Calculated properties

| Compound | Symmetry | System | Method | Remark | Result |
|---|---|---|---|---|---|
| (101)-oriented α-cristobalite SiO2 with a single-silanol surface concentration of 4.9 × 10¹⁴ cm⁻² | - | C atom (in C4H10GaO3; bonded to 3 H and C) of the adsorbed product of the step O-GaEt2* + O3 → O-GaEt(CH2CH2-OOOH)* (earlier: GaEt3 binds at O-H and loses Et as C2H6), adsorbed at an areal density of 0.61/nm² | r2SCAN ΔSCF on r2SCAN+rVV10 geometries | its lab check passed, but had no case like this; the product may have lower forms | E_B(C 1s) (adsorbate-free surface E_vac = 0, calibrated to one experimental line) 290.19 eV |
| an adatom of F on free-standing monolayer GeSe (puckered) | - | - | rev-vdW-DF2 | a carrier spreads over the cell; one charge is never the lowest in HSE06 (negative U); its spin or shape changed in this method; such values missed their lab check | (+/0) charge transition level above the VBM -0.20 eV; donor ionization energy (+/0) 1.38 eV; vacuum-referenced (+1/0) charge transition level -4.91 eV; acceptor ionization energy (0/-) 0.34 eV; (0/-) charge transition level below the CBM 0.85 eV; vacuum-referenced (0/-1) charge transition level -4.37 eV |
| amorphous In-Ga-Zn oxide (In:Ga:Zn = 1:1:4) | - | O atom (bonded to 1 In, 1 Ga and 2 Zn at 1.86 to 2.40 Å), defect-free, quenched sample 6 | DFT (r2SCAN) | such values missed their lab check; a learned potential made the glass | C_Q(¹⁷O) -3.30 MHz; η_Q 0.57 |
| α-Si3N4 | - | Er substitutional on Si (Er_Si), 6c Wyckoff site, 4 N neighbors, mean distance 1.74 Å | DFT (r2SCAN) | this charge state isn't settled | Q_Bader(Er), q = -3 1.96 e |
| TiN/o-ZrO2/TiN stack in short circuit ((001)-oriented Pca2_1 film, Ti-terminated (111) electrodes) | - | 8 cation planes thick, rock-salt TiN strained to fit the film, abrupt single-domain model, polarization counted from cubic fluorite, with 1 O added for each outermost cation at its top interface, polarized away from the top interface | r2SCAN+rVV10 | not checked against measurements | out-of-plane E-field in the film (negative if depolarizing) -4.3 MV/cm |
| amorphous GaZnO_x (Ga/Zn = 1/2) | - | Zn atom (bonded to 4 O; 2.06 Å from the defect) at an O vacancy (charge +2; the missing O was bonded to 1 Ga and 2 Zn; nearest metals Zn at 2.1 Å, Zn at 2.1 Å, Ga at 2.5 Å, Zn at 2.9 Å and Zn at 3.3 Å) | DFT (r2SCAN) | such values missed their lab check; a learned potential made the glass; includes a lasting rearrangement of the glass | C_Q(⁶⁷Zn) 16.2 MHz; η_Q 0.34 |
| Ge(111), with one H on each top Ge atom | - | N atom (in C6H18HfN3; bonded to 2 C and Hf; one of 3 alike) of the adsorbed product of the step Ge-H* + Hf(NMe2)4 → Ge-Hf(NMe2)3* + HNMe2, coverage 0.80 per nm² | r2SCAN ΔSCF on r2SCAN+rVV10 geometries | its lab check passed, but had no case like this; the product may have lower forms | E_B(N 1s) (adsorbate-free surface E_vac = 0, calibrated to one experimental line) 403.04 eV |
| O-vacancy defect near the HfO2(100) (orthorhombic)/Al2O3 (amorphous) interface | - | 0.1 Å from interface 2 in a-Al2O3, coordinated by 2 Al and 2 Hf | HISS | one site in one model; a lower structure may be missing; the same calculation in HSE06 missed its lab check | effective U for charge state +1 -0.31 eV |
| adlayer of MoCp on Si-terminated Mo5Si3(110) | - | A = 1.68 nm² | rev-vdW-DF2 | not checked against measurements; at best metastable in rev-vdW-DF2; a forced packing, past saturation | average formation energy per adsorbate at a coverage of 5.4 nm⁻², relative to bulk Mo and gas-phase CH4 and H2 5.77 eV |
| CH3CNCH3(ads) → CH3NCCH2(ads) + H(ads) on Al/Cu-terminated η2-CuAl(001) in the b < c < a axis setting | - | - | rev-vdW-DF2 | - | TS C···H distance (bond cleavage) 1.73 angstrom; abs(ν_imag) at the TS, rigid slab 736 cm^-1; net adsorbate charge at the transition state from Bader analysis -1.64 e; zero-point energy contribution to the forward activation barrier -0.18 eV |
| reaction Ru(PhEt)(chd)* → Ru(cyclo[C(CHCH3)CHCHCHCHCH])(chd)* + H* on Ru(0001) precovered with 7.5 CO per nm² | - | 1.59 nm² cell, PhEt: ethylbenzene, chd: 1,3-cyclohexadiene | r2SCAN+rVV10//rev-vdW-DF2 | the same calculation in rev-vdW-DF2 missed its lab check on clean surfaces' barriers; the barrier may be too high, as the path starts above the reactants' lowest state; any barrier to entering the layer is left out | energy of the activated complex relative to the reactant in the gas phase -1.77 eV |
| Ti3SiC2 | P63/mmc | migration of the Au interstitial | optB86b-vdW on r2SCAN geometries | not checked against measurements | migration energy in the (001) plane 0.11 eV; upper-bound activation energy for migration in three dimensions 9.83 eV; formation energy of the highest transition state for Au migration, referenced to bulk Au 1.65 eV |
| rutile-phase TiO2 with 3 boron substituted for titanium and 1 interstitial boron for every 12 formula units | - | lowest-energy configuration in the search, zero-stress geometry, symmetry P1, a ≤ b along the parent rutile axes | DFT (PBEsol) | not checked against measurements; the rutile cell is partly reconstructed; the rutile cell can't hold a distortion that may lower it | unit-cell edge length a 4.581 angstrom; lattice parameter b 4.731 angstrom; unit cell parameter c 2.847 angstrom; V_f.u. 30.85 Å³; largest cell-angle deviation Δθ_max from 90° 0.7 ° |
| organosilica glass (SiCOH) with Si:CH3 = 3:1 (model composition Si30C10O55H30) | - | reaction Si-CH3 + CH3OH → Si-OCH3 + CH4 of one molecule with one Si-CH3 bond, product configuration for a single 1.83 Å bond chosen for a low saddle-point energy, initial neighbours 3 O and 1 C for the attacked Si, 3 H and 1 Si for the leaving C, angles to the bond at the latter 108°, 112° and 113° | r2SCAN+rVV10 | the glass is a bond-switching model | Si–O_mol distance at the attacked Si 1.62 angstrom |
| bare, unpassivated (0001) surface of the α polymorph of Al2O3 | - | F atom (bonded to S, and to Al of the surface) of intact adsorbed SF4, adsorbed at an areal density of 0.73/nm² | PBEsol ΔSCF on r2SCAN+rVV10 geometries | not checked against measurements; partly dissociated, with a bond stretched by over 18%; at best metastable, as a reacted form is lower; less sure, as electrons probably drifted into a level that the hole pulls down | F 1s CLS (ref. F bonded to S in SF4 gas, heavy-neighbour distance 1.66 Å) -0.24 eV |
| B diffusion along the Σ7 (321)[-111] symmetric tilt grain boundary in bcc Mo | - | - | DFT (PBEsol) | the same calculation in r2SCAN missed its lab check | interstitial B migration energy along [-111] 0.78 eV; interstitial B migration energy along [1-45] 3.48 eV |